{"formula": "orthorhombic Mg4Mn3Ga3 intermetallic", "sg": "No. 53", "xc": "r2SCAN", "density [g/cm³]": 4.43, "energy above competing phases [meV/atom]": -3, "cohesive energy [eV/atom]": 2.68, "states at Fermi level [per eV per atom]": 0.44}
{"formula": "cubic Cs4SiTe4(100)", "sg": "No. 215", "xc": "r2SCAN", "ionization energy [eV]": 3.55}
{"formula": "tetragonal copper scandium oxide (Cu2Sc2O5)", "sg": "No. 141", "xc": "r2SCAN+U", "energy of formation [eV/atom]": -2.27}
{"formula": "cubic rubidium selenide", "measured": "density 3.22 g/cm³ (cubic, 298 K)", "xc": "LAK", "density [g/cm³]": 3.20}
{"formula": "triclinic barium yttrium silicide (BaY3Si2)", "sg": "No. 2", "xc": "r2SCAN", "density [g/cm³]": 4.04, "energy above competing phases [meV/atom]": 47, "cohesive energy [eV/atom]": 4.58, "states at Fermi level [per eV per atom]": 0.40}
{"formula": "triclinic gold hafnium oxide (Au2HfO5)", "sg": "No. 1", "xc": "r2SCAN", "volume [Å³/atom]": 13.6}
{"formula": "monoclinic In3AuAgAsTe4", "sg": "No. 5", "xc": "r2SCAN+rVV10", "energy of formation [eV/atom]": -0.30}
{"formula": "hexagonal FeP3N6", "sg": "No. 186", "xc": "r2SCAN+rVV10", "largest atomic moment [μB]": 3.72, "magnetisation [T]": 0.00, "lead of parallel spins over the best other order [meV per magnetic atom]": -48}